Simulation summary

fluorinated wurtzite ZnO(10-10), with 11.9 F per nm², ligand transfer F* + Al(NMe2)3 → NMe2* + AlF(NMe2)2, which hands NMe2 to a top Zn atom (originally bonded to 4 F and 1 O), 1.34 nm² cell
functional: r²SCAN+rVV10
remark: not checked against measurements; the surface is metastable, as it has a lower form
E<sub>rxn</sub>, isolated reactants to isolated products: -1.08 eV
reaction energy from the separated reactants to the separated products, in the surface's lowest form found: -1.22 eV